First-principles data

Formula & Space group & System & Method & Remark & Result \\
\hline
ordered Hf$_{0.5}$Zr$_{0.5}$O$_{2}$ & Pc & tantalum–hydrogen defect pair (Ta$_{\mathrm{Hf}}$–H$_{\mathrm{i}}$), ordered alloy, lowest-energy configuration for each charge state & HSE06 hybrid DFT & the supercell may bias an open shell's anisotropy; not checked against measurements & minimum principal component of the elastic dipole tensor, charge state -1, Fermi level at the valence band maximum (positive for expansion) -2.8 eV; middle principal elastic dipole moment at charge -1, Fermi level at VBM (sign convention: positive expands the crystal) 0.1 eV; maximum eigenvalue of the elastic dipole tensor P$_{ij}$ for q = -1 and E$_{F}$ = E$_{VBM}$ (positive = expansive) 10.4 eV \\
BMe3 adsorbed on bare monoclinic ZrO2(-111) & - & coverage 0.75 × 10¹⁴ cm⁻², molecular state & RPBE-D3//r2SCAN+rVV10 & not checked against measurements & electronic adsorption energy ΔE$_{ads}$, exothermic negative -0.97 eV \\